Crystal  Symmetry  System  Functional  Remark  Result  expt.
Hf2TiNi2(001) surface  Immm  thickness t = 4.2 Å  DFT-PBEsol  -  near-Fermi-level density of states (DOS, window half-width ≈ 0.2 eV) 1.414 states/eV per atom  -
IrCoNiAl3  Amm2  (010) surface, 8.2 Å film  DFT-r2SCAN  -  computed bandgap 0.00 eV  -
ZnIn2  Fm-3m  Tl substituting for In, 1 in 16  BLYP  doubtful: it includes the strain energy of another functional's geometry  substitutional energy 0.22 eV  -
beta-cristobalite silicon(IV) oxide  I-42d  -  DD-RSH-CAM  -  computed bandgap 11.05 eV  SiO2 (amorphous, fused silica): band gap = 9.0 eV (298 K)
BaZn2AlGe(100) surface  I4mm  thickness t = 13.3 Å  DFT-HSE06  -  near-Fermi-level density of states (DOS, window half-width ≈ 0.2 eV) 0.315 states/eV per atom  -
Au6AgSn  P-6m2  neutral Ag_Au (site 2 of 2), 24-atom supercell  DFT-r2SCAN  doubtful  near-Fermi-level density of states (DOS, window half-width ≈ 0.4 eV) 0.264 states/eV per atom  -
Mg3Zn5S5Te3  P3m1  neutral V_Zn (site 4 of 5), 48-site supercell, all Δμ = 0 relative to the elemental phases  SevenNet-0 (machine-learned potential)  -  defect formation enthalpy ΔHf 2.33 eV  -
AuAg4Ga  Amm2  Sn_Ga, site fraction 1/6  PET-MAD-S 1.6 (machine-learned potential)  -  substitutional energy 0.19 eV  -
Zr3Fe2Rh  -  (110) film, about 9 Å thick ({110} on the underlying cubic axes), with Ru for the outermost Fe  DFT-r2SCAN  -  computed bandgap 0.00 eV  -
VPt3Zn2  P4/mmm  -  MACE-MPA-0 (machine-learned potential)  -  atomic volume 14.4 Å³/atom  -
Al32P20SiAs11  Cm  -  DFT-r2SCAN  -  a-axis lattice constant 13.60 Å; lattice constant b 15.62 Å; unit-cell edge length c 12.91 Å  -
Ba3La3As2PSe3  Cm  -  DFT-HSE06  -  theoretical density 5.297 g/cm^3; ⟨dNN⟩ 3.103 Å; a-axis lattice constant 7.753 Å; lattice constant b 13.43 Å; unit-cell edge length c 7.938 Å; lattice parameter β (conventional cell) 109.0 °  -
AuCrTe2(10-10) surface  R-3m  thickness t = 4.6 Å  DFT-HSE06  -  work function 4.86 eV  -
LuCuO3(100) surface  Pnma  thickness t = 12.2 Å  DFT-r2SCAN  -  ionization potential 6.22 eV  -
zinc-blende magnesium selenide  -  Cr_Mg, site fraction 1/27  DD-r²SCANH  doubtful  computed largest energy gap near the Fermi level 2.970 eV; computed gap between the highest occupied and lowest unoccupied levels 2.970 eV  undoped MgSe (zinc blende, F-43m): band gap = 4.05 eV (300 K)
Zn4S3Te  Cm  -  r²SCANh  -  computed largest energy gap near the Fermi level 1.993 eV; computed gap between the highest occupied and lowest unoccupied levels 1.993 eV  -
BaLaF5  P4/mmm  -  DFT-HSE06  -  computed bandgap 8.18 eV  -
CaNiSi2  -  (11-20) film, about 8 Å thick (on the ordered crystal's own axes)  SG4  -  work function 3.90 eV  -
Hf2Nb2SeS3Te4  P1  -  MACE-MPA-0 (machine-learned potential)  doubtful: it includes the strain energy of another functional's geometry  enthalpy of mixing ΔH_mix from the Cm end members HfNbSe2Te2 and HfNbS2Te2 2.257 meV per atom  -
TiPt2Zn2(001) surface  C2/m  thickness t = 4.4 Å  DFT (LDA)  doubtful: it includes the strain energy of another functional's geometry  specific surface energy 2.09 J/m²  -
MgIrRhAl  F-43m  neutral V_Mg, 32-atom supercell  r²SCAN+D3(BJ)  -  near-Fermi-level density of states (DOS, window half-width ≈ 0.4 eV) 0.383 states/eV per atom  -
hcp elemental magnesium  -  Ag_Mg, site fraction 1/36  SevenNet-0 (machine-learned potential)  -  substitutional energy -0.31 eV  -
La2YIn3Se4S2  P-1  -  DFT-r2SCAN  -  atomic volume 29.9 Å³/atom  -
ZrRuAu2  P4/mmm  neutral Au_Zr, 32-atom supercell  WC  doubtful  near-Fermi-level density of states (DOS, window half-width ≈ 0.4 eV) 0.433 states/eV per atom  -